{"compound": "amorphous In-Ga-Zn oxide (In:Ga:Zn = 1:3:2)", "system": "O atom (bonded to 1 In, 1 Ga and 1 Zn at 1.85 to 2.08 Å) (the higher in coupling of 2 such), defect-free, quenched sample 4", "method": "r2SCAN", "remark": "such values missed their lab check; a learned potential made the glass", "quadrupole coupling C_Q of ¹⁷O [MHz]": 5.12, "field-gradient asymmetry η": 0.43}
{"compound": "clean Si(111)-2×2 with adatoms", "system": "reaction BH3(g) → BH2* + H* (dissociative adsorption; BH2 goes to the Si rest atom and H to the Si adatom) at an adatom and the nearest rest atom (bare Si and bare Si), 1.54 nm² cell", "method": "HSE06-D3(BJ)//r2SCAN+rVV10", "remark": "r2SCAN+rVV10 missed its lab check on barriers", "activation barrier (from the adsorbed state) [eV]": 0.56, "transition-state energy (relative to the separated reactants) [eV]": -1.06, "reverse barrier [eV]": 0.76}
{"compound": "third intermediate in the aqueous cleavage of the Si-N bond of Si(OSiH3)(NH2)2-NHSiH3 (a cluster model of silicon oxynitride) by HF with H3O⁺", "system": "3 further explicit waters, etchant at 1 mol/L, its parts already together, associative path; at this point: adduct", "method": "ωB97M-V/SMD//B3LYP-D4", "Si-N Wiberg bond order (bond to the leaving group)": 0.65, "intrinsic atomic orbital charge on the central Si [e]": 1.80, "intrinsic atomic orbital charge on the leaving N [e]": -1.17, "Si-F Wiberg bond order (new bond)": 0.50}
{"compound": "gas-phase reaction Ru(CO)4(N2) → Ru(CO)4 + N2", "method": "a collision-limit estimate on ωB97M-V//PBE0-D3(BJ)", "remark": "not checked against measurements; at the collision or kT/h limit", "log10 of an upper bound on the high-pressure rate constant in s⁻¹ (200 °C)": 13.0}
{"compound": "isolated neutral Ba–Ir diatomic system", "system": "lowest-energy state found, zero impact parameter, as a function of c.m. collision energy", "method": "scalar-relativistic CCSD(T)", "remark": "not checked against measurements", "distance of closest approach (at 300 eV) [Å]": 1.024}
{"compound": "Ce_Hf point defect in Pca21-HfO₂, located at the 90° domain wall (head-to-tail configuration, wall plane (011))", "system": "b/c-exchange twin generated by (a,c,b), defect carrying charge 0 at (0, 0, 0) in the high-symmetry nonpolar cell, 1 per 74 Å² of twin wall, each O ion keeps its cation tetrahedron as the wall shifts", "method": "LDA on r2SCAN+rVV10 geometries", "remark": "not checked against measurements; the wall slides freely from some places", "highest overall climb for the wall to pass the defect (easier direction) [eV]": 0.208, "highest overall climb for the wall to pass the defect (harder direction) [eV]": 0.281}
{"compound": "CuAl₂", "space_group": "I4/mcm, #140", "system": "C diffusing interstitially, in the (001) plane, where transport is slowest", "method": "r2SCAN + harmonic transition-state theory", "remark": "not checked against measurements", "log10 of the diffusivity in m²/s (100 °C)": -34.6, "log10 of the diffusivity in m²/s (400 °C)": -21.7, "log10 of the diffusivity in m²/s (800 °C)": -15.7, "activation energy of diffusion (Arrhenius slope at 400 °C) [eV]": 2.15, "log10 of the diffusion prefactor D0 in m²/s (400 °C)": -5.6}
{"compound": "4H-SiC", "system": "Oᵢ-Oᵢ pair, 4H polytype, charge -1, spin 1/2, about C1 symmetry, nucleus: C with 4 Si at 1.84 to 2.00 Å and 1 O at 2.10 Å, with the most spin", "method": "PBEsol on HSE06 geometries", "remark": "this charge is never the stable one", "isotropic ¹³C hyperfine coupling a [MHz]": 62.4, "axial ¹³C hyperfine coupling b (A∥ = a + 2b) [MHz]": 31.2, "net spin on the atom (in its Voronoi cell) [electrons]": 0.309}